Simulation summary

* Fe1 Pb4 Pd1 (space group I422): LDA DOS within ~0.4 eV of E$_{F}$ 0.758 states/eV per atom, spin polarisation in the vicinity of the Fermi level -40.76 %, maximum local spin moment 2.534 Bohr magnetons
* TiNbRu2 (space group Fm-3m): PBEsol (remark: doubtful) DOS within ~0.4 eV of E$_{F}$ 0.850 states/eV per atom
* Nb1 S2 Se2 W1 (space group P-6m2), tantalum substituting for niobium (Ta$_{\mathrm{Nb}}$), site fraction 1/4: PBE+D3(BJ) DOS within ~0.4 eV of E$_{F}$ 0.386 states/eV per atom
* Co1 Ni1 Si4 (space group P-1), neutral silicon interstitial (Si$_{\mathrm{i}}$), 36 atoms/cell: PBE DOS within ~0.4 eV of E$_{F}$ 0.199 states/eV per atom
* ordered Hf$_{0.5}$Zr$_{0.5}$N (space group P4/mmm), molybdenum substituting for zirconium (Mo$_{\mathrm{Zr}}$), site fraction 1/8: PBE DOS within ~0.4 eV of E$_{F}$ 0.322 states/eV per atom
* Al8 Co1 Cu1 Ru2 (space group P4/mmm), iron substituting for ruthenium (Fe$_{\mathrm{Ru}}$) (next to 8 Al and 2 Co), site fraction 1/8: PBEsol DOS within ~0.4 eV of E$_{F}$ 0.423 states/eV per atom
* Ag1 As2 Cu1 Te2 (space group Pmn2$_{1}$): SCAN DOS within ~0.4 eV of E$_{F}$ 0.227 states/eV per atom
* platinum ditelluride (PtTe$_{2}$) (space group P-3m1), neutral tellurium antisite on the platinum site (Te$_{\mathrm{Pt}}$), 27 atoms/cell: rev-vdW-DF2 (remark: doubtful: the cell, or its vacuum, may be too small for this result) DOS within ~0.4 eV of E$_{F}$ 0.395 states/eV per atom
* cubic zirconium carbide: TPSS DOS within ~0.4 eV of E$_{F}$ 0.163 states/eV per atom
* Hf1 N3 Zr2 (space group P-3m1), carbon substituting for nitrogen (C$_{\mathrm{N}}$) (next to 6 Zr), dopant: C, 16.7%: PBEsol DOS within ~0.4 eV of E$_{F}$ 0.289 states/eV per atom
* Co3 Cu3 Ni4 (space group P3m1): AM05 DOS within ~0.4 eV of E$_{F}$ 0.972 states/eV per atom, spin polarisation in the vicinity of the Fermi level -50.02 %, maximum local spin moment 1.709 Bohr magnetons
* In1 N3 Ti2 (space group P-3m1), carbon substituting for nitrogen (C$_{\mathrm{N}}$) (next to 3 In and 3 Ti), site fraction 1/12: PBE DOS within ~0.4 eV of E$_{F}$ 0.281 states/eV per atom